Within HSE03, the (110) surface of tetragonal Sc<sub>5</sub>RuPd<sub>4</sub> (P4/mmm, no. 123) (t<sub>film</sub> = 4.6 Å) is found to have a vacuum work function of 3.52 eV.

The (110) surface of cubic HfRuCoAl (F-43m, no. 216) (t<sub>film</sub> = 8.6 Å) was studied in HISS, where its vacuum work function equals 4.10 eV.

A (110) film of Co2ZnSi (about 11 Å thick (on the ordered crystal's own axes), with Ni for the outermost Co) was studied in DFT-PBEsol, where its vacuum work function equals 4.87 eV.

Within HISS, the (11-20) surface of Ta3Cu2Al3 (P3m1) (8.7 Å film) is found to have a vacuum work function of 4.33 eV.

Within DFT-r2SCAN, the (100) surface of SrPdSi3 (I4mm) (6.4 Å film) is found to have a vacuum work function of 3.82 eV.

The (0001) surface of PtPd3Bi8 (R-3) (3.9 Å film) was studied in DFT-HSE06 (remark: doubtful), where its vacuum work function equals 3.88 eV.

The As<sub>S</sub> defect (site 2 of 3) in a sheet of HfPt<sub>2</sub>S<sub>3</sub>Se<sub>3</sub> (1/9 substitution) was studied in DFT (LDA) (remark: doubtful), where its vacuum work function equals 5.73 eV.

A 2D sheet of orthorhombic HfSe<sub>5</sub> (Cmcm, no. 63) (N = 2 layers) was studied in SCAN, where its vacuum work function equals 5.09 eV.